Computed values

DFT (r2SCAN) run on La2FeAuN in P4/mmm finished: net magnetic moment μ = 0.00 Bohr magnetons per atom
DFT (r2SCAN) run on CuO6RuTe in C2/c, #15 finished: net magnetic moment μ = 0.33 Bohr magnetons per atom
DFT (r2SCAN) run on FeHf2Nb in P4/mmm, #123 finished: net magnetic moment μ = 0.13 Bohr magnetons per atom
r2SCAN+rVV10 run on Br6CuRbTl in P1, #1 finished: net magnetic moment μ = 0.00 Bohr magnetons per atom
DFT (r2SCAN) run on BaAgF6 in R-3m finished: net magnetic moment μ = 0.12 Bohr magnetons per atom
r2SCAN+rVV10 run on Ba2Br2FTe in Ibam, #72 finished: net magnetic moment μ = 0.02 Bohr magnetons per atom
DFT (r2SCAN) run on LiBaEuO3 in Cmcm finished: net magnetic moment μ = 1.00 Bohr magnetons per atom
DFT (r2SCAN) run on CuNi8Pd2 in P-1, #2 finished: net magnetic moment μ = 0.59 Bohr magnetons per atom
r2SCAN+U run on Li2Ni3O8Te in C2/m, #12 finished: net magnetic moment μ = 0.00 Bohr magnetons per atom
r2SCAN+rVV10 run on K3NpSc2Te6 in C2/m, #12 finished: net magnetic moment μ = 0.00 Bohr magnetons per atom
r2SCAN+U run on BaSrCrAmO6 in C2/c finished: net magnetic moment μ = 0.00 Bohr magnetons per atom
DFT (r2SCAN) run on Mn7Ta6 in R-3m, #166 finished: net magnetic moment μ = 0.00 Bohr magnetons per atom
r2SCAN+U run on F6GaRb2W in Fm-3m, #225 finished: net magnetic moment μ = 0.00 Bohr magnetons per atom
DFT (r2SCAN) run on CoGeNi2 in P4/mmm, #123 finished: net magnetic moment μ = 0.00 Bohr magnetons per atom
r2SCAN+U run on CeGaMn2O6 in R3, #146 finished: net magnetic moment μ = 0.90 Bohr magnetons per atom
DFT (r2SCAN) run on GaVMo3S8 in R3m finished: net magnetic moment μ = 0.15 Bohr magnetons per atom